| Formula | Case | Functional | Remark | Relative energy E_rel (bulk P42/mnm rutile = 0) [meV per cation] | ΔE_bulk of the parent crystal vs. rutile (P42/mnm) [meV per cation] |
|---|---|---|---|---|---|
| a free-standing (001) film of 5 cation layers cut from α-PbO2-type (Pbcn) TiO2 | indexed on a 4.5 × 5.5 × 4.9 Å cell, bare | HSE06 on r2SCAN+rVV10 geometries | not checked against measurements; these methods wrongly put other TiO2 phases below rutile | 368.9 | -6.7 |